Computed values

* YPtSn4 (Cmcm): r²SCAN shortest Pt–Sn bond length 2.66 Å, nearest-neighbour Sn–Sn distance 3.04 Å, shortest Y–Sn bond length 3.23 Å
* Y3Rh9B2As (P-3m1): r²SCAN shortest Rh–B bond length 2.05 Å, shortest Rh–As bond length 2.31 Å, shortest Y–Rh bond length 3.01 Å
* YMgRh2 (P4/mmm, no. 123): r²SCAN shortest Mg–Rh bond length 2.76 Å, shortest Y–Rh bond length 2.89 Å
* Ti3Al2 (R-3m, no. 166): r²SCAN nearest-neighbour Al–Al distance 2.68 Å, shortest Ti–Al bond length 2.73 Å